First-principles data

| compound | symmetry | theory | result |
|---|---|---|---|
| ordered ScSe0.5S0.5 | R3m, No. 160 | DFT (r2SCAN) | daylight transmittance at a film thickness of 10 nm 54 %; localised surface plasmon Q factor (−ε1/ε2) for 633 nm light 0.63; optical reflectivity at a wavelength of 633 nm 56 %; difference in reflectivity between polarization directions at a wavelength of 633 nm 9 points; ⟨ε2^inter⟩ (λ = 800–2500 nm) 37.5; volume-normalized absorption cross-section of a small spherical particle in water, averaged over λ = 700–1350 nm 6.6 μm² per μm³ |
| bismuth copper sulfide (BiCuS) | P1, No. 1 | DFT (r2SCAN) | daylight transmittance at a film thickness of 10 nm 27 %; localised surface plasmon Q factor (−ε1/ε2) for 633 nm light 0.00; optical reflectivity at a wavelength of 633 nm 46 %; difference in reflectivity between polarization directions at a wavelength of 633 nm 11 points; CIELAB a* − b* -1.0 |
| Cu2ZnGeTe4 | I-42m | r²SCAN+rVV10 | daylight transmittance at a film thickness of 10 nm 51 %; localised surface plasmon Q factor (−ε1/ε2) for 633 nm light 0.00; optical reflectivity at a wavelength of 633 nm 29 %; difference in reflectivity between polarization directions at a wavelength of 633 nm 0 points |